Simulation summary

| Formula | Symmetry | Case | Theory | Shortest distance between the two Sn atoms [Å] |
|---|---|---|---|---|
| Ca2Rh2In7Sn | P1 | close pair | r2SCAN | 3.154 |